Relaxed structures from a DFT study of the reaction O-Hf(C5H5)(NMe2)2* + H2O → O-Hf(C5H5)(NMe2)(OH)* + HNMe2 (co-reactant's ligand exchange; following O-H* + HfCp(NMe2)3 → O-Hf(C5H5)(NMe2)2* + HNMe2; the grafted Hf is bonded to two O and one OH of the surface) on hydroxylated monoclinic ZrO2(001), with 7.5 bridging OH per nm²

They can include metastable forms and reference structures, such as a clean host or a free molecule. Learned potentials proposed many of the starting structures, and made any amorphous part.

A slab (C9H34HfN2O73Zr32), relaxed in r2SCAN+rVV10 with the first 36 atoms held:
151
Lattice="10.2553 0 0 0 10.4642 0 0 0 30" pbc="T T F"
H 3.344 1.965 6.001
H 8.471 1.965 6.001
H 3.344 7.197 6
H 8.47 7.197 6.002
O 3.894 1.322 6.456
O 9.021 1.323 6.457
O 3.894 6.554 6.456
O 9.021 6.554 6.456
H 0.603 0.282 6.557
H 5.73 0.278 6.562
H 0.602 5.511 6.561
H 5.73 5.51 6.561
O 4.349 3.903 6.783
O 9.478 3.904 6.783
O 4.349 9.136 6.783
O 9.477 9.136 6.783
O 1.222 0.825 7.076
O 6.349 0.824 7.078
O 1.222 6.057 7.077
O 6.349 6.056 7.077
Zr 3.026 5.014 7.702
Zr 8.153 5.014 7.702
Zr 3.026 10.246 7.702
Zr 8.154 10.246 7.702
Zr 5.121 2.435 7.93
Zr 10.249 2.435 7.93
Zr 5.122 7.667 7.93
Zr 10.249 7.667 7.93
O 1.74 3.493 8.247
O 6.868 3.492 8.246
O 1.74 8.725 8.247
O 6.868 8.724 8.246
O 3.649 1.244 9.036
O 8.777 1.244 9.037
O 3.649 6.476 9.036
O 8.777 6.476 9.036
O 4.071 3.925 9.338
O 9.194 3.925 9.344
O 4.067 9.156 9.337
O 9.199 9.156 9.337
O 0.864 1.636 9.841
O 5.985 1.647 9.845
O 0.86 6.867 9.844
O 5.987 6.877 9.85
Zr 2.498 2.801 10.236
Zr 7.617 2.807 10.246
Zr 2.494 8.031 10.238
Zr 7.627 8.033 10.238
Zr 4.759 0.224 10.667
Zr 9.891 0.223 10.676
Zr 4.771 5.451 10.683
Zr 9.881 5.456 10.675
O 1.305 4.279 10.993
O 6.453 4.295 10.998
O 1.31 9.508 11
O 6.45 9.526 10.974
O 3.187 1.337 11.62
O 8.314 1.339 11.633
O 3.188 6.572 11.632
O 8.315 6.568 11.632
O 3.654 3.88 11.913
O 8.784 3.886 11.942
O 3.658 9.118 11.92
O 8.791 9.101 11.921
O 0.399 0.921 12.565
O 5.531 0.919 12.553
O 5.522 6.143 12.585
O 0.402 6.158 12.567
Zr 2.081 4.986 12.864
Zr 7.25 5.014 12.915
Zr 2.093 10.224 12.888
Zr 7.217 10.214 12.865
Zr 4.343 2.409 13.292
Zr 9.451 2.415 13.311
Zr 9.469 7.645 13.319
Zr 4.337 7.665 13.294
O 6.028 8.739 13.633
O 0.868 3.539 13.677
O 6.025 3.559 13.667
O 0.895 8.759 13.703
O 2.779 1.286 14.2
O 7.856 1.302 14.228
O 2.745 6.536 14.224
O 7.923 6.538 14.233
O 3.201 3.973 14.488
O 3.225 9.218 14.526
O 8.348 9.228 14.495
O 8.389 3.993 14.583
O 10.157 1.713 15.276
O 5.049 1.791 15.266
O 5.042 6.981 15.307
O 10.202 7.001 15.37
Zr 1.632 2.761 15.585
Zr 6.834 2.808 15.56
Zr 6.864 7.944 15.566
Zr 1.707 8.014 15.599
Zr 3.809 5.437 15.778
Zr 8.859 0.228 15.869
Zr 3.806 0.263 15.899
Zr 9.068 5.421 16.087
O 5.595 9.534 16.32
O 5.611 4.466 16.383
O 0.476 9.654 16.38
O 0.602 4.284 16.506
H 6.271 5.162 16.634
O 2.314 1.237 16.726
H 1.106 10.332 16.719
O 7.395 1.244 16.779
O 2.358 6.384 16.802
O 7.48 6.468 16.777
H 6.227 10.094 16.802
O 8.028 9.108 17.044
O 3.078 3.828 17.089
O 8.015 3.81 17.056
O 2.949 9.058 17.105
H 3.648 8.447 17.366
H 3.679 3.17 17.465
H 8.629 8.497 17.479
H 5.859 1.238 17.771
O 4.879 1.258 17.915
H 9.55 2.69 17.862
H 7.656 3.897 17.942
H 0.064 7.869 18.006
H 0.173 1.172 18.175
Hf 1.566 4.831 18.332
N 9.831 5.841 18.439
C 10.143 2.155 18.596
H 4.49 6.225 18.613
C 9.785 7.268 18.745
H 4.693 0.821 18.753
H 8.736 7.589 18.81
N 1.065 2.896 19.008
H 2.044 1.057 19.247
H 7.906 5.536 19.272
C 3.695 5.955 19.297
H 2.396 7.758 19.296
H 9.01 4.132 19.413
C 8.948 5.218 19.437
H 9.493 1.924 19.459
C 2.613 6.772 19.682
H 10.22 7.508 19.722
C 1.847 1.978 19.818
H 4.273 3.895 19.884
C 3.585 4.723 19.978
H 2.806 2.39 20.118
H 9.217 5.529 20.455
C 1.838 6.042 20.61
H 1.306 1.681 20.732
C 2.439 4.784 20.798
H 0.948 6.387 21.112
H 2.064 4.003 21.438

A slab (C9H32HfN2O72Zr32), relaxed in r2SCAN+rVV10 with the first 36 atoms held:
148
Lattice="10.2553 0 0 0 10.4642 0 0 0 30" pbc="T T F"
H 3.344 1.965 6.001
H 8.471 1.965 6.001
H 3.344 7.197 6
H 8.47 7.197 6.002
O 3.894 1.322 6.456
O 9.021 1.323 6.457
O 3.894 6.554 6.456
O 9.021 6.554 6.456
H 0.603 0.282 6.557
H 5.73 0.278 6.562
H 0.602 5.511 6.561
H 5.73 5.51 6.561
O 4.349 3.903 6.783
O 9.478 3.904 6.783
O 4.349 9.136 6.783
O 9.477 9.136 6.783
O 1.222 0.825 7.076
O 6.349 0.824 7.078
O 1.222 6.057 7.077
O 6.349 6.056 7.077
Zr 3.026 5.014 7.702
Zr 8.153 5.014 7.702
Zr 3.026 10.246 7.702
Zr 8.154 10.246 7.702
Zr 5.121 2.435 7.93
Zr 10.249 2.435 7.93
Zr 5.122 7.667 7.93
Zr 10.249 7.667 7.93
O 1.74 3.493 8.247
O 6.868 3.492 8.246
O 1.74 8.725 8.247
O 6.868 8.724 8.246
O 3.649 1.244 9.036
O 8.777 1.244 9.037
O 3.649 6.476 9.036
O 8.777 6.476 9.036
O 4.071 3.926 9.342
O 9.196 3.926 9.345
O 4.069 9.156 9.331
O 9.198 9.155 9.333
O 0.863 1.636 9.838
O 5.985 1.648 9.846
O 0.861 6.866 9.844
O 5.985 6.877 9.856
Zr 2.496 2.801 10.239
Zr 7.617 2.81 10.246
Zr 2.498 8.028 10.233
Zr 7.629 8.031 10.238
Zr 4.756 0.223 10.666
Zr 9.881 0.226 10.669
Zr 4.773 5.448 10.687
Zr 9.888 5.454 10.681
O 1.315 4.284 10.999
O 6.457 4.3 10.999
O 1.302 9.505 10.989
O 6.443 9.519 10.977
O 3.185 1.334 11.617
O 8.31 1.341 11.625
O 3.189 6.568 11.639
O 8.315 6.565 11.641
O 3.662 3.876 11.927
O 8.793 3.888 11.941
O 3.653 9.109 11.897
O 8.784 9.098 11.912
O 0.397 0.933 12.548
O 5.52 0.912 12.558
O 5.521 6.137 12.599
O 0.409 6.16 12.573
Zr 2.098 4.994 12.88
Zr 7.248 5.003 12.926
Zr 2.08 10.227 12.854
Zr 7.217 10.218 12.859
Zr 4.362 2.419 13.306
Zr 9.464 2.428 13.311
Zr 9.445 7.63 13.32
Zr 4.336 7.662 13.291
O 6.054 3.51 13.647
O 0.9 3.54 13.675
O 0.853 8.782 13.703
O 5.992 8.779 13.662
O 2.777 1.29 14.193
O 7.889 1.293 14.207
O 2.749 6.54 14.255
O 7.893 6.542 14.253
O 3.24 4.004 14.522
O 3.194 9.218 14.454
O 8.326 9.209 14.473
O 8.383 3.999 14.572
O 10.223 1.699 15.26
O 5.072 1.764 15.313
O 5.018 7.038 15.321
O 10.193 6.975 15.365
Zr 1.692 2.752 15.56
Zr 6.864 2.776 15.583
Zr 1.69 8.012 15.561
Zr 6.834 7.995 15.595
Zr 3.811 0.197 15.825
Zr 8.922 0.2 15.825
Zr 3.843 5.482 15.856
Zr 8.987 5.45 16.096
O 5.644 4.447 16.281
O 0.504 9.671 16.396
O 5.637 9.683 16.399
O 0.532 4.239 16.502
H 6.261 5.097 16.693
O 2.482 1.296 16.763
O 7.597 1.289 16.771
O 2.324 6.413 16.838
O 7.423 6.488 16.777
H 1.141 10.275 16.827
H 6.268 10.286 16.836
O 2.951 9.03 16.967
O 8.068 9.095 17.016
O 2.996 3.838 17.083
O 7.994 3.826 17.13
H 3.53 3.181 17.541
H 8.613 8.486 17.52
H 8.443 3.124 17.61
H 3.335 8.456 17.651
H 10.249 2.288 17.924
H 0.204 8.003 18.038
Hf 1.451 4.975 18.179
N 9.81 6 18.42
H 5.579 5.515 18.63
H 5.06 8.131 18.712
C 9.936 7.411 18.79
C 0.265 2.21 18.98
C 4.661 5.966 18.982
H 8.941 7.842 18.98
H 0.843 1.281 19.1
C 4.4 7.348 19.066
H 8.81 4.347 19.326
H 7.9 5.865 19.327
N 1.02 3.372 19.417
C 8.898 5.422 19.428
H 9.59 2.092 19.561
C 3.606 5.277 19.62
H 0.224 7.539 19.735
C 3.165 7.524 19.706
H 3.619 4.228 19.884
H 2.675 8.468 19.902
C 2.659 6.25 20.057
H 9.267 5.635 20.441
H 1.821 6.076 20.726
C 1.344 3.185 20.821
H 1.945 2.277 20.978
H 1.902 4.025 21.231
H 0.429 3.069 21.421

A slab (C7H27HfNO73Zr32), relaxed in r2SCAN+rVV10 with the first 36 atoms held:
141
Lattice="10.2553 0 0 0 10.4642 0 0 0 30" pbc="T T F"
H 3.344 1.965 6.001
H 8.471 1.965 6.001
H 3.344 7.197 6
H 8.47 7.197 6.002
O 3.894 1.322 6.456
O 9.021 1.323 6.457
O 3.894 6.554 6.456
O 9.021 6.554 6.456
H 0.603 0.282 6.557
H 5.73 0.278 6.562
H 0.602 5.511 6.561
H 5.73 5.51 6.561
O 4.349 3.903 6.783
O 9.478 3.904 6.783
O 4.349 9.136 6.783
O 9.477 9.136 6.783
O 1.222 0.825 7.076
O 6.349 0.824 7.078
O 1.222 6.057 7.077
O 6.349 6.056 7.077
Zr 3.026 5.014 7.702
Zr 8.153 5.014 7.702
Zr 3.026 10.246 7.702
Zr 8.154 10.246 7.702
Zr 5.121 2.435 7.93
Zr 10.249 2.435 7.93
Zr 5.122 7.667 7.93
Zr 10.249 7.667 7.93
O 1.74 3.493 8.247
O 6.868 3.492 8.246
O 1.74 8.725 8.247
O 6.868 8.724 8.246
O 3.649 1.244 9.036
O 8.777 1.244 9.037
O 3.649 6.476 9.036
O 8.777 6.476 9.036
O 4.071 3.926 9.341
O 9.197 3.926 9.343
O 4.069 9.157 9.331
O 9.197 9.155 9.333
O 0.862 1.638 9.841
O 5.984 1.648 9.847
O 0.86 6.869 9.846
O 5.984 6.877 9.856
Zr 2.496 2.802 10.239
Zr 7.618 2.809 10.245
Zr 2.498 8.028 10.233
Zr 7.629 8.031 10.238
Zr 4.756 0.223 10.667
Zr 9.882 0.224 10.67
Zr 4.772 5.448 10.686
Zr 9.888 5.454 10.681
O 1.318 4.289 10.993
O 6.456 4.298 10.998
O 1.304 9.507 10.989
O 6.444 9.52 10.976
O 3.183 1.334 11.62
O 8.311 1.34 11.625
O 3.189 6.568 11.637
O 8.315 6.565 11.64
O 3.662 3.874 11.925
O 8.793 3.886 11.936
O 3.654 9.11 11.898
O 8.785 9.098 11.912
O 0.393 0.924 12.553
O 5.519 0.912 12.561
O 5.52 6.136 12.598
O 0.406 6.156 12.576
Zr 2.097 4.992 12.878
Zr 7.246 5.001 12.922
Zr 2.084 10.231 12.856
Zr 7.216 10.217 12.86
Zr 4.358 2.419 13.31
Zr 9.463 2.426 13.308
Zr 9.446 7.632 13.321
Zr 4.339 7.664 13.29
O 0.907 3.523 13.657
O 6.048 3.514 13.653
O 0.859 8.781 13.702
O 5.997 8.773 13.66
O 2.775 1.29 14.202
O 7.886 1.292 14.207
O 2.753 6.54 14.252
O 7.899 6.537 14.253
O 3.242 4.003 14.514
O 3.198 9.222 14.457
O 8.328 9.207 14.474
O 8.382 3.997 14.559
O 10.214 1.706 15.269
O 5.066 1.77 15.324
O 5.026 7.033 15.318
O 10.193 6.991 15.368
Zr 1.677 2.764 15.568
Zr 6.866 2.773 15.586
Zr 1.692 8.017 15.556
Zr 6.839 7.992 15.6
Zr 3.802 0.206 15.835
Zr 8.92 0.199 15.826
Zr 3.856 5.473 15.839
Zr 8.994 5.442 16.072
O 5.655 4.45 16.3
O 0.555 4.294 16.426
O 0.501 9.666 16.401
O 5.631 9.681 16.392
H 6.274 5.105 16.706
O 2.466 1.302 16.78
O 7.591 1.283 16.77
O 2.345 6.414 16.836
O 7.436 6.487 16.78
H 1.138 10.272 16.829
H 6.263 10.285 16.83
O 2.948 9.032 16.969
O 8.065 9.098 17.02
O 8.026 3.814 17.113
O 3.009 3.851 17.078
H 3.555 3.203 17.533
H 8.601 8.492 17.536
H 8.514 3.129 17.579
H 3.327 8.463 17.661
H 0.107 7.972 18.103
Hf 1.471 5.024 18.155
N 9.81 5.939 18.446
H 5.573 5.617 18.684
C 9.84 7.35 18.834
H 4.95 8.205 18.811
C 4.637 6.022 19.043
H 8.813 7.718 18.979
C 4.315 7.391 19.14
O 1.156 3.422 19.213
H 7.903 5.59 19.305
H 1.439 2.525 19.383
H 8.997 4.192 19.358
C 8.942 5.272 19.439
C 3.6 5.282 19.648
H 0.085 7.498 19.799
C 3.063 7.507 19.76
H 3.635 4.231 19.9
H 2.534 8.428 19.962
C 2.602 6.205 20.08
H 9.257 5.543 20.456
H 1.778 5.968 20.748
